| compound | theory | Ag RMS displacement per axis at 298 K [Å] | O RMS displacement per axis at 298 K [Å] |
|---|---|---|---|
| monoclinic silver(II) oxide | DFT (r2SCAN) | 0.113 | 0.109 |